polonium(IV) iodide (P1̄, No. 2) by r2SCAN+D3(BJ) => lattice parameter a 7.428 Å, cell parameter along the b axis 8.082 Å, unit-cell parameter c 8.089 Å
Ti₃VAl₂C₂ (P3̄m1, No. 164), B_{C} (site 2 of 3), with 8.33% boron by r²SCAN => lattice parameter a 3.016 Å, unit-cell parameter c 27.14 Å, average distance from the impurity site to the 6 nearest atoms 2.119 Å, relative change in volume per atom 0.596 %
ordered WGe₀.₂₅Si₁.₇₅ (P4mm, No. 99), Ga_{Si} (site 4 of 5), 1 of 28 replaced by r²SCAN => lattice parameter a 4.562 Å, unit-cell parameter c 7.879 Å, average distance from the impurity site to the 10 nearest atoms 2.665 Å, relative change in volume per atom 0.321 %
ZnBF₅ (C2/c, No. 15), Ag_{Zn}, 1 of 4 replaced by HSE06 => lattice parameter a 7.228 Å, cell parameter along the b axis 8.267 Å, unit-cell parameter c 7.233 Å, average distance from the impurity site to the 2 nearest atoms 2.003 Å, relative change in volume per atom 4.263 %
Cd₅HgSe₆ (Cm, No. 8) by r²SCAN => lattice parameter a 16.05 Å, cell parameter along the b axis 4.347 Å, unit-cell parameter c 10.34 Å
Rb3MgH5 (I4/mcm), K substituting for Rb (8-fold site), 1 in 12 by HSE06 => lattice parameter a 7.901 Å, unit-cell parameter c 12.30 Å, average distance from the impurity site to the 8 nearest atoms 2.978 Å, relative change in volume per atom -1.104 %
CaAcOsO₆ (P312, No. 149) by r²SCAN => lattice parameter a 5.555 Å, unit-cell parameter c 5.149 Å
TaRhGe (Pnma) by r²SCAN => lattice parameter a 6.436 Å, cell parameter along the b axis 3.830 Å, unit-cell parameter c 7.430 Å, density 12.93 g/cc, mean NN distance 2.525 Å, min. internuclear distance 2.441 Å
MgRh₂Si (Fm3̄m, No. 225) by r²SCAN => lattice parameter a 5.952 Å, density 8.136 g/cc, mean NN distance 2.577 Å, min. internuclear distance 2.577 Å
CdZn₆S₇ (C2, No. 5), Ga_{Zn} (site 3 of 3), 1 of 12 replaced by r²SCAN => lattice parameter a 12.22 Å, cell parameter along the b axis 5.489 Å, unit-cell parameter c 8.709 Å, average distance from the impurity site to the 4 nearest atoms 2.443 Å, relative change in volume per atom 1.710 %
TaMn4Ru (F-43m) by r²SCAN => lattice parameter a 6.633 Å
W₂RhCo (I4/mmm, No. 139), Zr_{W}, 1 of 16 replaced by r²SCAN => lattice parameter a 3.817 Å, unit-cell parameter c 7.656 Å, average distance from the impurity site to the 12 nearest atoms 2.761 Å, relative change in volume per atom 1.126 %
ZrTi₆Sn₄ (C2/m, No. 12) by r²SCAN => lattice parameter a 9.875 Å, cell parameter along the b axis 5.702 Å, unit-cell parameter c 8.205 Å
Zr₄GaC₃ (P6₃/mmc, No. 194) by r²SCAN => lattice parameter a 3.348 Å, unit-cell parameter c 24.83 Å
Ga5AlAs2Sb4 (Cm) by r²SCAN => lattice parameter a 15.72 Å, cell parameter along the b axis 4.222 Å, unit-cell parameter c 10.08 Å
kesterite-type Cu₂ZnGeTe₄, Sn_{Cu} (site 1 of 2), 1 of 10 replaced by r²SCAN => lattice parameter a 6.093 Å, unit-cell parameter c 12.16 Å, average distance from the impurity site to the 4 nearest atoms 3.025 Å, relative change in volume per atom 3.810 %
La4O (R-3m) by GGA-PBEsol => lattice parameter a 7.202 Å, unit-cell parameter c 8.845 Å
TiV₃C₂Ge₂ (P3m1, No. 156) by r²SCAN => lattice parameter a 3.021 Å, unit-cell parameter c 12.24 Å
Rb2PtBr2I4 (I4/mmm) by r²SCAN => lattice parameter a 7.938 Å, unit-cell parameter c 10.94 Å
trinickel nitride (P6₃22, No. 182), P_{N}, with 16.7% phosphorus by r²SCAN => lattice parameter a 4.667 Å, unit-cell parameter c 4.247 Å, average distance from the impurity site to the 6 nearest atoms 2.061 Å, relative change in volume per atom 4.343 %
Nb₉SeS₈ (R3m, No. 160), dopants far apart by r²SCAN => lattice parameter a 9.951 Å, unit-cell parameter c 20.00 Å, minimum distance between the two selenium atoms 5.745 Å
C15 TaCr₂, Cd_{Ta}, 1 of 8 replaced by r²SCAN => lattice parameter a 6.893 Å, average distance from the impurity site to the 16 nearest atoms 2.885 Å, relative change in volume per atom 0.010 %
D88 Zr₅Si₃, Ca_{Zr} (8-fold site), with 5% calcium by r²SCAN => lattice parameter a 8.012 Å, unit-cell parameter c 5.607 Å, average distance from the impurity site to the 8 nearest atoms 2.883 Å, relative change in volume per atom 1.055 %
AuCu₂InSn₄ (P3̄m1, No. 164), Pt_{Cu}, 1 of 8 replaced by r²SCAN => lattice parameter a 4.357 Å, unit-cell parameter c 10.78 Å, average distance from the impurity site to the 8 nearest atoms 2.772 Å, relative change in volume per atom 0.472 %
high-temperature hexagonal barium aluminum oxide, P_{O} (5-fold site), 1 of 24 replaced by r²SCAN => lattice parameter a 5.262 Å, unit-cell parameter c 9.184 Å, average distance from the impurity site to the 2 nearest atoms 2.300 Å, relative change in volume per atom 5.586 %
CsAg₃Br₆ (P1, No. 1) by r²SCAN => lattice parameter a 7.258 Å, cell parameter along the b axis 7.334 Å, unit-cell parameter c 7.713 Å
Rh2In5 (C2/m) by r²SCAN => lattice parameter a 9.624 Å, cell parameter along the b axis 4.102 Å, unit-cell parameter c 7.894 Å, density 9.098 g/cc, mean NN distance 2.729 Å, β angle of the conventional unit cell 114.0 degrees
alpha-SnS (Pnma), Ca substituting for Sn, 1 in 16 by HSE06 => lattice parameter a 11.43 Å, cell parameter along the b axis 3.984 Å, unit-cell parameter c 4.415 Å, average distance from the impurity site to the 3 nearest atoms 2.793 Å, relative change in volume per atom -0.806 %
Cd2Hg3Zn2Te7 (Cm), Se substituting for Te (site 3 of 7), 1 in 21 by r²SCAN => lattice parameter a 7.848 Å, cell parameter along the b axis 4.530 Å, unit-cell parameter c 26.19 Å, average distance from the impurity site to the 4 nearest atoms 2.617 Å, relative change in volume per atom -0.886 %
Ag₃Te (C2/m, No. 12) by GGA-PBEsol => lattice parameter a 6.025 Å, cell parameter along the b axis 6.025 Å, unit-cell parameter c 9.012 Å
Cd₂Zn₂Se₃Te (C2, No. 5), Hg_{Zn}, 1 of 8 replaced by r²SCAN => lattice parameter a 13.37 Å, cell parameter along the b axis 6.057 Å, unit-cell parameter c 6.062 Å, average distance from the impurity site to the 4 nearest atoms 2.696 Å, relative change in volume per atom 1.592 %
PtAl5 (I4/mcm), Au substituting for Pt, 1 in 4 by r²SCAN => lattice parameter a 6.361 Å, unit-cell parameter c 10.04 Å, average distance from the impurity site to the 10 nearest atoms 2.676 Å, relative change in volume per atom 0.998 %